First-principles data

Compound & System & Method & Remark & E$_{vac}$ − E$_{CBM}$ [eV] \\
\hline
Cu2 Mo1 S4 & ultrathin sheet & DFT-PBE & - & 4.41 \\
MoTe2 & sheet, +1.6% uniaxial strain in its plane, at right angles to a shortest lattice vector & DFT-r2SCAN & - & 4.02 \\
GeBiSbS4 & sheet & PW91 & doubtful & 5.74 \\
Bi1 S6 Sb3 & ultrathin sheet & DFT (LDA) & - & 5.27 \\
Mo1 S3 & ultrathin sheet & DFT-HSE06 & doubtful: the cells may differ in a second way, such as a distortion that only some of them made, so their differences needn't come from the stated change & 5.14 \\
Hf1 O1 Se1 & ultrathin sheet, +0.5% in-plane biaxial strain & rVV10 & doubtful & 2.69 \\
Ge4NH4Cl & sheet & SCAN & doubtful & 3.25 \\
Mo1 S2 & ultrathin sheet, uniaxially strained by -0.5% along a shortest lattice vector & DFT-PBE & - & 4.21 \\
Bi1 In1 Se3 & ultrathin sheet, -0.8% in-plane biaxial strain & PBE+SOC & doubtful & 5.23 \\
Mo1 O3 & ultrathin sheet, +0.75% in-plane biaxial strain & PBE0@PBE & - & 5.97 \\
PbBi2Se4 & sheet, +3% uniaxial strain in its plane, at right angles to a shortest lattice vector & WC & - & 5.27 \\
C2 Nb1 Sb1 & ultrathin sheet, in-plane uniaxial ε = +2.4%, ⊥ shortest lattice translation, other dimensions kept constant & PBE+SOC & doubtful & 4.97 \\